First-principles data

With DFT (PBEsol), we obtain for the (100) surface of Ta3Ga2 (P4/mbm) (6.9 Å film) an electron work function of 4.39 eV.
With DFT-LDA, we obtain for a sheet of FePTe3 (remark: doubtful) an electron work function of 4.90 eV.